{"formula": "Ir7Ni", "sg": "C2/m", "xc": "GFN1-xTB (tight binding)", "remark": "without LO-TO splitting", "highest Γ-point phonon frequency [cm⁻¹]": 140}
{"formula": "rubidium chloride (RbCl)", "sg": "Fm-3m", "case": "fixed RbBr cell", "xc": "HSE06@PBE", "computed minimum direct band gap [eV]": 5.921, "experiment": "unstrained RbCl (rocksalt, Fm-3m): band gap = 8.2 eV (80 K, direct, Γ15(3/2)-Γ1 interband threshold, optical absorption)"}
{"formula": "MgAl2S2Se2", "sg": "I41md", "case": "+3.6% (001) biaxial strain", "xc": "DFT-PBEsol", "volume [Å³/atom]": 20.7}
{"formula": "KAgBr2", "sg": "P-3m1", "case": "external pressure of 3 GPa", "xc": "PBE0", "computed electronic band gap [eV]": 3.87}
{"formula": "Rb2PtC2", "sg": "P-3m1", "case": "on the lattice of Cs2PtC2", "xc": "HSE06@PBE", "computed minimum direct band gap [eV]": 1.690}
{"formula": "Fe3NiB4", "sg": "Imm2", "xc": "SevenNet-l3i5 (machine-learned potential)", "E_form [eV per atom]": -0.36}
{"formula": "zinc selenide (ZnSe)", "case": "+2.4% (001) biaxial strain", "xc": "rev-vdW-DF2", "average electron effective mass [m_e]": 0.08, "experiment": "unstrained ZnSe (F-43m): electron mass = 0.16 m_e (zone-centre band edge, estimated for 0 K)"}
{"formula": "PbTiO2S", "sg": "P4/mmm", "xc": "DFT-PBEsol", "computed minimum direct band gap [eV]": 0.212}